Simulation summary

[DFT-r2SCAN] KNaMg2Si4O10F2 (space group C2/m): energy separation between the two highest valence bands = 0.08 eV